Simulation summary

| Compound | Space group | Case | Theory | Remark | Surface energy [J/m^2] |
|---|---|---|---|---|---|
| rhombohedral SrLa2P | R3m, no. 160 | (11-20) surface, 4.1 Å thick | HSE06 | doubtful: it includes the strain energy of another functional's geometry | 0.72 |